Simulation summary

SnS2 (I-42d), (110) surface, 7.6 Å film; PBE; ionisation energy: 6.05 eV [lab value: SnS2 (P-3m1): ionisation energy 6.44 eV (single crystal, 300 K, slight surface contamination, possible band bending, XPS)]
ordered Sc₀.₇₅Al₀.₂₅N (010) surface (C2/m), slab thickness = 7.7 Å; LDA; ionisation energy: 3.77 eV
O₂Si (010) surface (Cc), slab thickness = 8.8 Å; PBE+D3(BJ); ionisation energy: 6.62 eV [lab value: O2Si (amorphous): ionisation energy 9.4 eV]
ordered Al₀.₅Ga₀.₅Cl₃ (C2), free-standing 2D crystal, 1 layer thick; PBE+D4; ionisation energy: 7.96 eV
ordered Sn₀.₇₅Ge₀.₂₅S₁.₂₅Se₀.₇₅, free-standing 2D crystal; HSE06 (remark: doubtful); ionisation energy: 6.53 eV
Al₂AsGaP₂ (010) surface (Imm2), slab thickness = 17.8 Å; PBE; ionisation energy: 5.31 eV
GaAlAs2 (P3m1), (11-20) surface, 16.0 Å film; PBEsol; ionisation energy: 5.12 eV
CsCl-type CsI (110) surface, slab thickness = 6.6 Å; PBE; ionisation energy: 5.02 eV [lab value: CsI (Pm-3m): ionisation energy 6.45 eV (photoelectric threshold)]